Calculated properties

| compound | space group | method | avg. distance from Nb to its 12 NNs [Å] |
|---|---|---|---|
| TiNb2Al9 | #12 | PBEsol | 2.818 |